{"compound": "HgZn5Se6", "space_group": "Pm", "method": "r²SCAN+D3(BJ)", "remark": "doubtful: it includes the strain energy of another functional's geometry", "heat of formation [eV atom⁻¹]": -0.72}
{"compound": "Pt2InAs", "space_group": "Pmn2_1", "method": "LDA", "heat of formation [eV atom⁻¹]": -0.40}
{"compound": "Pt2GeSi", "space_group": "Pmn21", "method": "GGA-PBEsol", "heat of formation [eV atom⁻¹]": -0.62}
{"compound": "PbSnNF", "space_group": "Pmm2", "method": "rev-vdW-DF2", "heat of formation [eV atom⁻¹]": -0.65}